Computed values

TiN(111) with a full monolayer of O at the next-layer N lattice sites and 1/3 ML H bonded to O, dicarbonyl(cyclopentadienyl)cobalt adsorbed, supercell area 0.93 nm², p_gas = 10 Pa | transition-state theory on rev-vdW-DF2//r2SCAN+rVV10 (remark: not checked against measurements) | log₁₀ of the equilibrium fractional surface coverage of the undissociated molecule at 250 °C, reactions excluded -6.5
a-SiO₂ (4.1 OH/nm²), reaction O-H* + RuCpEt(CO)2 → O-Ru(C5H5)(CO)2* + C2H6 (RuCpEt(CO)2 = dicarbonyl(cyclopentadienyl)(ethyl)ruthenium) at a full inhibitor layer of acetic acid (bound by AcOH + OH* → C2H3O2* + H2O; 3.4 per nm²), 1.45 nm² supercell | ωB97M-V//r2SCAN+rVV10 (remark: not checked against measurements; a spectator ligand has slipped on or left its metal; one patch of a glass that a learned potential made; the slab has a lower form) | ΔEr for forming the adsorbed products from the non-interacting reactants 0.63 eV
a-HfO₂ (6.7 OH/nm²), reaction SiMe3(NEt2) → SiMe3* + NEt2* (with one of the surface's OH pulled off it and onto the Si, so that the unit has no bond to the surface; SiMe3(NEt2) = (diethylamino)trimethylsilane), 1.19 nm² supercell | HSE06-D3(BJ)//r2SCAN+rVV10 (remark: not checked against measurements; a product has no bond to the surface, and might desorb; one patch of a glass that a learned potential made) | ΔEr for forming the adsorbed products from the non-interacting reactants -0.75 eV